DFT results

formula; symmetry; system; theory; remark; result
Ru2Pt; Immm; (001) surface, 8.3 Å film; DFT (PBE); -; "average nearest-neighbour interatomic distance 2.620 Å; film thickness measured between the outermost atomic centers 6.550 Å; smallest interatomic separation 2.614 Å"
monoclinic Al3Cu2Ni2(001); C2/m; slab thickness = 17.6 Å; DFT (PBE); -; "average nearest-neighbour interatomic distance 2.466 Å; film thickness measured between the outermost atomic centers 16.10 Å; smallest interatomic separation 2.318 Å"
Mo2C; Pbcn; (010) surface, 9.1 Å film; DFT (PBE); -; "average nearest-neighbour interatomic distance 2.080 Å; film thickness measured between the outermost atomic centers 7.655 Å; smallest interatomic separation 2.031 Å"
hexagonal Ag3Cd(0001); P6_3/mmc; slab thickness = 7.1 Å; DFT (PBEsol); -; "average nearest-neighbour interatomic distance 2.895 Å; film thickness measured between the outermost atomic centers 5.054 Å; smallest interatomic separation 2.891 Å"
monoclinic FeNi(001); P2/m; slab thickness = 6.2 Å; DFT (PBE); -; "average nearest-neighbour interatomic distance 2.482 Å; film thickness measured between the outermost atomic centers 4.034 Å; smallest interatomic separation 2.481 Å"
K2SnTe3; Cmce; (001) surface, 4.4 Å film; DFT (PBE); -; "average nearest-neighbour interatomic distance 2.998 Å; film thickness measured between the outermost atomic centers 3.143 Å; smallest interatomic separation 2.751 Å"
cubic Al2Ru(110); Fm-3m; slab thickness = 4.1 Å; DFT (LDA); -; "average nearest-neighbour interatomic distance 2.371 Å; film thickness measured between the outermost atomic centers 1.877 Å; smallest interatomic separation 2.371 Å"
tetragonal MgNbO6Ta(101); P-42_1m; slab thickness = 8.4 Å; DFT (PBEsol); -; "average nearest-neighbour interatomic distance 1.898 Å; film thickness measured between the outermost atomic centers 7.571 Å; smallest interatomic separation 1.794 Å"
fcc Ti(001); -; slab thickness = 6.2 Å; DFT (PBE); -; "average nearest-neighbour interatomic distance 2.802 Å; film thickness measured between the outermost atomic centers 3.815 Å; smallest interatomic separation 2.802 Å"
monoclinic Mg2O8Ti3(100); C2/m; slab thickness = 14.6 Å; DFT (PBE); -; "average nearest-neighbour interatomic distance 1.943 Å; film thickness measured between the outermost atomic centers 12.67 Å; smallest interatomic separation 1.879 Å"
trigonal ordered Mg0.5Cd0.5Te(11-20); P3m1; slab thickness = 9.1 Å; DFT (PBEsol); -; "average nearest-neighbour interatomic distance 2.751 Å; film thickness measured between the outermost atomic centers 7.335 Å; smallest interatomic separation 2.724 Å"
MnSSe; P2/m; sheet, 2 layers; rev-vdW-DF2; -; "average nearest-neighbour interatomic distance 2.360 Å; thickness t measured between outermost atomic centres 8.915 Å; average spacing between adjacent layers 5.863 Å"
body-centered cubic Mo(001); -; slab thickness = 6.3 Å; DFT (PBE); -; "average nearest-neighbour interatomic distance 2.612 Å; film thickness measured between the outermost atomic centers 4.421 Å; smallest interatomic separation 2.612 Å"
Hf3WO8; Cmmm; (100) surface, 10.2 Å film; DFT (PBE); -; "average nearest-neighbour interatomic distance 1.993 Å; film thickness measured between the outermost atomic centers 9.528 Å; smallest interatomic separation 1.896 Å"
tetragonal ordered Hf0.5Ti0.5O2(100); P-42_1m; slab thickness = 4.7 Å; DFT (PBEsol); -; "average nearest-neighbour interatomic distance 1.856 Å; film thickness measured between the outermost atomic centers 4.251 Å; smallest interatomic separation 1.813 Å"
cubic Br6K2Pt(111); -; slab thickness = 5.8 Å; DFT (r2SCAN); -; "average nearest-neighbour interatomic distance 2.688 Å; film thickness measured between the outermost atomic centers 2.889 Å; smallest interatomic separation 2.489 Å"
AlTaO4; Pbcn; (010) surface, 11.3 Å film; DFT (PBEsol); -; "average nearest-neighbour interatomic distance 1.839 Å; film thickness measured between the outermost atomic centers 10.08 Å; smallest interatomic separation 1.773 Å"
wurtzite AsIn(11-20); -; slab thickness = 4.4 Å; DFT (PBE); -; "average nearest-neighbour interatomic distance 2.615 Å; film thickness measured between the outermost atomic centers 2.700 Å; smallest interatomic separation 2.615 Å"
hexagonal K3P(0001); P6_3/mmc; slab thickness = 5.1 Å; DFT (PBE); -; "average nearest-neighbour interatomic distance 3.417 Å; film thickness measured between the outermost atomic centers 3.533 Å; smallest interatomic separation 3.300 Å"
monoclinic InN3ScY(100); C2/m; slab thickness = 14.7 Å; DFT (PBEsol); -; "average nearest-neighbour interatomic distance 2.199 Å; film thickness measured between the outermost atomic centers 13.06 Å; smallest interatomic separation 2.083 Å"
orthorhombic B2FeV(010); Amm2; slab thickness = 4.5 Å; DFT (PBE); -; "average nearest-neighbour interatomic distance 1.936 Å; film thickness measured between the outermost atomic centers 2.919 Å; smallest interatomic separation 1.713 Å"
orthorhombic Al2Cl4CrMnO4; Fmm2; 2D slab, 1-layer-thick film; rVV10; -; "average nearest-neighbour interatomic distance 2.050 Å; thickness t measured between outermost atomic centres 5.132 Å; length of lattice vector a 6.502 Å; b 7.429 Å"
Fe; -; thin film exposing the (0001) face, ca. 10 Å thick, outermost iron exchanged for cobalt; DFT (PBEsol); doubtful; "average nearest-neighbour interatomic distance 2.381 Å; thickness t measured between outermost atomic centres 7.712 Å; substituent–host NN distance in the slab 2.379 Å"
InAl2As2Sb; Imm2; (010) surface, 4.2 Å film; DFT (PBEsol); -; "average nearest-neighbour interatomic distance 2.491 Å; film thickness measured between the outermost atomic centers 3.388 Å; smallest interatomic separation 2.393 Å"